one-shot HSE06 on r2SCAN+rVV10 orbitals and geometries run on free-standing (001) slab of tetragonal (P42/nmc) HfO2 with 6 cation layers, (a, b, c) = (3.6, 3.6, 5.2) Å for indexing, bare slab in a (1 × 2) simulation cell (remark: not checked against measurements; it may have no barrier to the lower form; only metastable) finished: specific surface energy (mean of both faces) = 1.3 J/m2, total energy relative to the bulk m-phase (P21/c) = 509.1 meV per cation
LDA on r2SCAN+rVV10 geometries run on freestanding ZrO2 membrane with (210) faces and 8 cation layers, derived from the antipolar orthorhombic Pbca polymorph, orientation given in the axes of a 10.1 × 5.3 × 5.1 Å cell, both faces clean (remark: not checked against measurements) finished: specific surface energy (mean of both faces) = 1.7 J/m2, total energy relative to the bulk m-phase (P21/c) = 518.4 meV per cation, E_rel of the parent crystal (reference: bulk monoclinic P21/c) = 26.4 meV per cation, unsigned vacuum potential jump ΔV_vac between opposite faces = 0.00 eV